First-principles data

At the r2SCAN meta-GGA level, a Zn atom (bonded to 4 O; to 5 O without the defect; 2.39 Å from the defect) at an O vacancy holding one H (charge +1; as H on metal; the missing O was bonded to 2 Ga and 2 Zn; nearest metals Ga at 1.8 Å, Ga at 2.1 Å, Zn at 2.4 Å, Zn at 2.4 Å and Zn at 3.5 Å) in Ga-Zn-O in the amorphous phase (Ga:Zn at. ratio 1:1) (remark: such values missed their lab check; a learned potential made the glass; the sign means little, as η is near 1) shows a ⁶⁷Zn C_Q of 14.3 MHz and an EFG tensor asymmetry of 0.91.